DFT results

* tetragonal Ag₅Cu₂ (I4/mmm, tetragonal), Mg incorporated on the Ag sublattice (site 3 of 3), substitution level 1/25: DFT-r2SCAN substitutional energy -0.48 eV
* trigonal Hf₃RhCo₂Al₃ (P31m, trigonal), neutral Al monovacancy, 27-atom supercell, referenced to the pure elements: DFT-PBEsol ΔE_f 2.52 eV
* orthorhombic HfPtPd₂ (Cmcm, orthorhombic), (001)-oriented surface, 9.2 Å thick film: DFT-PBEsol vacuum work function 5.04 eV
* α-quartz GeO2 (P3121), Rh substituting for Ge, 16.7% Rh: DFT-PBEsol (remark: doubtful) calculated largest E_g near the Fermi energy 0.822 eV; vs measured: undoped GeO2 (hexagonal, quartz type, P3121): band gap 6.6 eV
* cubic FeSi (Pm3̄m, cubic), Ge incorporated on the Si sublattice, substitution level 1/16: PET-OMat-S (machine-learned potential) substitutional energy 1.26 eV
* tetragonal MnGaGe (P4/nmm, tetragonal), Si incorporated on the Ge sublattice, substitution level 1/8: DFT-HSE06 D(E) averaged from about 0.4 eV below to about 0.4 eV above E_F 0.269 states/eV per atom, spin polarization P close to the Fermi level -3.02 %, total spin magnetic moment of the cell 30.12 μ_B, largest local magnetic moment (spin contribution) 4.017 μ_B
* orthorhombic La₅CoAu₂ (Pbam, orthorhombic), (100)-oriented surface, 4.5 Å thick film: DFT-PBEsol E_surf 0.75 J/m^2
* Mg2SiO4 (Fd-3m), Pb substituting for Mg, 1 in 8: DFT-HSE06 calculated largest E_g near the Fermi energy 3.075 eV, calculated HOMO-LUMO gap 3.075 eV; vs measured: undoped Mg2SiO4 (forsterite, Pnma): band gap 8.7 eV (300 K, normal-incidence specular reflectance)
* rocksalt InTe, Ge incorporated on the In sublattice, substitution level 1/16: MS-B86bl (remark: doubtful: it includes the strain energy of another functional's geometry) substitutional energy 0.52 eV
* rhombohedral V₄Mo (R3̄m, rhombohedral), (0001)-oriented surface, 8.7 Å thick film: DFT-r2SCAN calculated bandgap energy 0.00 eV
* orthorhombic TiCo (Pnma, orthorhombic), (100)-oriented surface, 13.0 Å thick film: DFT-HSE06 vacuum work function 3.42 eV
* tetragonal Sc₄BBi₂ (I4/mmm, tetragonal): DFT-PBEsol volume per atom 22.2 Å³/atom